Within optB88-vdW//rev-vdW-DF2, SiH4* → SiH3* + H* on Si-terminated TaSi2(10-12) with 11.8 Si/nm² preadsorbed (lateral cell area: 1.53 nm²) (remark: the same calculation in rev-vdW-DF2 missed its lab check on clean surfaces' barriers) is found to have a forward barrier Ea,fwd, referenced to the adsorbed reactant of 0.63 eV, a reverse activation barrier from the separately adsorbed products of 1.70 eV and a saddle-point energy with respect to the gaseous reactant of 0.25 eV.
Within HSE06, C at the B position complexed with O at the N position in cubic boron nitride (charge -1, spin 1/2, about Cs symmetry, nucleus: N with 4 B at 1.54 to 1.59 Å, 2.42 Å from the atom with the most spin) is found to have a smallest-magnitude principal value of the ¹⁴N hyperfine tensor of 4.96 MHz, a principal component of A(¹⁴N) with the second-largest magnitude of 4.99 MHz, an A(¹⁴N) principal value (largest in magnitude) of 7.57 MHz and a core polarisation term of the ¹⁴N isotropic HFCC of -0.52 MHz.
aqueous-phase Mo–O bond scission by HF + H3O⁺ in the MoO3 model cluster MoO2(OH)-OMoO2OH (3 additional explicit water molecules, 1 M preassociated etchant, incoming ligand binds to the metal first) was studied in ωB97M-V/SMD//B3LYP-D4 (remark: this method missed its lab check; includes the metal's uptake of water; the metal may hold too few waters; forms with a further bridge, which can be much lower, were left out), where its complexation free energy at 25 °C (reactant complex minus separated reactants) equals 15.3 kJ mol⁻¹, its G(TS1) − G(separated reactants) for Mo–F formation at 25 °C equals 15.8 kJ mol⁻¹, its relative Gibbs energy of intermediate 1 (bond intact, new group other than H2O on the metal center, 25 °C, separated reactants = 0) equals -22.9 kJ mol⁻¹, its relative Gibbs energy ΔG of INT2 (bond uncleaved, incoming non-water group bound to the metal, 25 °C, separated reactants as zero) equals -0.6 kJ mol⁻¹ and its relative free energy of the product complex (PC) at 25 °C, with the sum of the isolated reactants set to zero equals -8.7 kJ mol⁻¹.
Within HSE06, an N vacancy in the near-interface region of SiO2 on polar-face Al0.25Ga0.75N (5.9 Å into the Al0.25Ga0.75N from interface 2 (N-face (000-1) Al0.25Ga0.75N against SiO2), site bonded to 2 Al + 2 Ga) (remark: one site in one model; a metastable level; not converged with the cell's size; an unsure charge correction; this method missed its lab check) is found to have a (+2/+1) charge transition level above the VBM of amorphous SiO2 of 2.03 eV and an EC − Et (+2/+1, a-SiO2) of 5.44 eV.
the product complex of the gas-phase ligand exchange SiBr4 + AlI3 → SiBr3I + AlBrI2 (singlet) was studied in PBE0-D3(BJ)//ωB97X-D3(BJ) (remark: not checked against measurements), where its 298 K enthalpy referenced to the isolated reactants equals -36.7 kJ mol⁻¹.
A Ga atom (bonded to 4 O; 2.76 Å from the defect) at an O vacancy holding one H (charge -1; as H on metal; the missing O was bonded to 1 Ga and 3 Zn; nearest metals Ga at 1.8 Å, Zn at 2.6 Å, Zn at 2.6 Å, Zn at 2.7 Å and Ga at 2.8 Å) in a-Ga-Zn-O (cation ratio Ga:Zn = 1:1) was studied in r2SCAN (remark: such values missed their lab check; a learned potential made the glass; metals trap two of the electrons; includes a lasting rearrangement of the glass), where its C_Q(⁷¹Ga) equals 19.2 MHz and its asymmetry ηQ of the quadrupole coupling tensor equals 0.81.
Within r²SCAN+rVV10, a parallel bilayer of MgCl2 on PtSe2 with its upper layer shifted 1/6 of the cell's long diagonal from AbC CaB stacking (sites lettered from the bottom, anions upper-case, strained to a shared lattice, AbC AbC at 1/3) (remark: not checked against measurements) is found to have an E_rel (reference: AbC AbC stacking) of 33.46 meV per unit cell, a vertical separation between the closest atomic planes of neighboring layers of 3.570 Å and a dipole potential step (upper vacuum relative to lower vacuum) of 112.5 mV.
interstitially incorporated Ru in amorphous TiSi2O6 (net charge +2, mean of the cells) was studied in DD-PBE0 on r²SCAN geometries (remark: not checked against measurements; a learned potential made the glass; an electronic state is unsure), where its energy barrier to migrate 10 Å from the most stable site equals 2.08 eV.